Formula  System  Theory  Remark  ΔH_rxn(298 K) [eV]
Mo(s) formation from MoF6(g) and 3 CH3CH2OH(g) with 3 CH3CHO(g) and 6 HF(g) as by-products  -  ωB97M(2) with measured sublimation enthalpies  the same calculation in ωB97M-V missed its lab check  2.01
reaction Ru(C6H6)(tmm)(g) + 11 O3(g) → Ru(s) + C6H6(g) + 4 CO2(g) + 11 O2(g) + 3 H2O(g)  tmm: trimethylenemethane  CCSD(T) with measured sublimation enthalpies  -  -42.37